DFT results

Crystal & Symmetry & Method & Result & expt. \\
\hline
tetragonal TiBaTl$_{2}$Se$_{4}$ & No. 121 & DFT (r2SCAN) & density 6.16 g/cm³; cohesive energy 3.88 eV/atom & - \\
orthorhombic C$_{2}$ON$_{2}$ & No. 63 & the Bethe-Salpeter equation (on r2SCAN's bands) & binding energy of the lowest singlet exciton by the Bethe-Salpeter equation 1.244 eV; height of the first bright exciton above the lowest singlet 0.000 meV; total oscillator strength of the first bright exciton 7.53 per nm³; best-polarised oscillator strength of the first bright exciton 22.6 per nm³; height of the lowest singlet exciton above the lowest triplet 731.5 meV & - \\
BaCl2 & P-62m & r2SCAN+rVV10 & density 4.00 g/cm³; energy above competing phases -1478 meV/atom; cohesive energy 4.64 eV/atom & BaCl2 (Pnma): density = 3.86 g/cm³ (anhydrous), cohesive energy = 4.42 eV per atom (heats of formation) \\
trigonal InCu$_{3}$Cl$_{6}$ & No. 157 & rev-vdW-DF2 & formation energy -0.8 eV/atom & - \\
triclinic Li$_{2}$SeO$_{4}$·H$_{2}$O & No. 1 & DFT (r2SCAN) & electronic permittivity 2.37; lowest optical vibration at Γ 85 cm⁻¹; highest vibration at Γ, with the longitudinal shift 3722 cm⁻¹ & - \\
monoclinic Rb$_{2}$Po$_{2}$O$_{5}$ & No. 14 & DFT (r2SCAN) & volume 19 Å³/atom & - \\
rock-salt tin antimonide & - & r2SCAN+rVV10, for the best-conducting or the mean polarisation & photon energy at which transitions between bands give an ε2 of 1 for the best-conducting or the mean polarisation 0.61 eV; energy of the lowest plasmon for the best-conducting or the mean polarisation 4.96 eV & - \\
rhombohedral Bi$_{2}$Ag$_{4}$Sr & No. 166 & optB86b-vdW & net magnetic moment 0.0 μB/atom & - \\